Simulation summary

Task: estimate the PBEsol result for double perovskite NbAlSr2O6 (+0.5% biaxial strain in the (110) plane).
Answer: energy difference ΔE with respect to the unstrained lattice 0.672 meV/atom and average in-plane stress (σxx + σyy)/2 (tensile > 0) 1.825 GPa

Task: estimate the PET-OMat-S (machine-learned potential) result for IrV2C (space group R3m) (-0.5% uniaxial strain along [11-20]).
Answer: energy difference ΔE with respect to the unstrained lattice 0.296 meV/atom and σ_uniaxial (tensile > 0) -1.771 GPa

Q: What does LAK give for SnCoMnTi (space group F-43m) (+1.5% biaxial strain in the (001) plane)?
A: The energy difference ΔE with respect to the unstrained lattice is 7.089 meV/atom and the average in-plane stress (σxx + σyy)/2 (tensile > 0) is 5.224 GPa.

Task: estimate the r²SCAN result for scrutinyite (PbO2) (+3.6% shear strain between [001] and [100]).
Answer: energy difference ΔE with respect to the unstrained lattice 3.007 meV/atom and shear stress τ 1.952 GPa